1. O vacancy in the near-interface region of crystalline monoclinic HfO₂(001) on amorphous SiO₂, 1.5 Å into the monoclinic HfO2 from interface 1, at a site bonded to 3 Hf, Fermi level at the VBM of monoclinic HfO2, against O2 molecules: HSE06 hybrid DFT (remark: one site in one model; not checked against measurements) formation energy (charge +2) -0.52 eV, formation energy (charge +1) 2.87 eV, formation energy (charge 0) 6.85 eV, formation energy (charge -1) 12.28 eV, formation energy (charge -2) 18.18 eV
2. an interstitial H2 molecule in amorphous In-Ga-Zn oxide (In:Ga:Zn = 10:1:1), mean over sites beside voids, Fermi level at the conduction band minimum, against H2 gas: HISS (remark: a learned potential made the glass; not checked against measurements) formation energy (charge 0, where H2 stays whole) 0.22 eV
3. atomic H on Cl-precovered Ru(0001) (5.9 Cl/nm²), in-plane cell area 1.02 nm²: rev-vdW-DF2 (remark: this method missed its lab check on clean surfaces) formation energy (against H2(g)) -0.43 eV, change in adsorption energy from the clean surface (positive if weaker) 0.19 eV
4. Mo(HCl)(NH) adsorbate on the mixed molybdenum/nitrogen termination of beta-Mo₂N(001): optB88-vdW//rev-vdW-DF2 (remark: the same calculation in rev-vdW-DF2 missed its lab check; some starts fell apart, so it may be short-lived) formation energy (against Mo(s), HCl(g), NH3(g) and H2(g)) 0.36 eV